DFT results

* dissociation of adsorbed CHCCHC into adsorbed CCHCC and H on Ru(10-15): harmonic transition-state theory on rev-vdW-DF2 (remark: this method missed its lab check on barriers) log10 k_f(200 °C) in s⁻¹ 7.0, log10 k_f(300 °C) in s⁻¹ 8.1, log10 k_f(400 °C) in s⁻¹ 9.0, log10 of the backward rate constant in site⁻¹ s⁻¹ at 300 °C and unit coverages 6.0
* elementary step CC(O)CHCO* + * → CHC(C)O* + CO* on Mo(111): harmonic transition-state theory on RPBE//rev-vdW-DF2 log10 k_f(200 °C) in s⁻¹ 5.0, log10 k_f(300 °C) in s⁻¹ 6.4, log10 k_f(400 °C) in s⁻¹ 7.4, log10 of the backward rate constant in site⁻¹ s⁻¹ at 300 °C and unit coverages 4.4